Computed values

crystal & system & theory & WBI of the Cd–Te bond to the leaving group & q$_{IAO}$(central Cd) [e] & IAO charge on the leaving Te [e] \\
\hline
sixth transition state in the aqueous oxidation of the Cd-Te bond of Cd(OH)(H2O)2-TeH (a cluster model of CdTe) by H2O2 & 3 further explicit waters, etchant at 1 mol/L, multistep oxidation; at this point: 2 H transfers & ωB97M-V/SMD//B3LYP-D4 & 0.25 & 1.50 & 0.58 \\